## Ag2CaSnCl6 (silver calcium tin chloride) (R3)
MACE-MPA-0 (machine-learned potential) results
volume: 27.6 Å³/atom

## CdHfO3 (Cmcm)
r²SCAN results
volume: 12.3 Å³/atom

## In3Ga5P2As6 (R3m), at 2 GPa
MACE-MPA-0 (machine-learned potential) results
volume: 24.4 Å³/atom

## SrCaSc4O8 (F-43m)
rigid-ion Morse (force field) results
volume: 14.0 Å³/atom

## Ti4SnGeAs2Te4 (I-42m), at 1.5 GPa
BEEF-vdW results
volume: 20.6 Å³/atom

## K2AlTlTe4 (potassium aluminum thallium telluride) (I-42m)
WC results
volume: 32.5 Å³/atom

## intermetallic WCoPt (Imm2), uniaxial strain ε = -1% along [010]
PET-OMat-S (machine-learned potential) results
volume: 13.9 Å³/atom

## intermetallic TiPtAl (P6_3/mmc)
HSE06 results
volume: 15.2 Å³/atom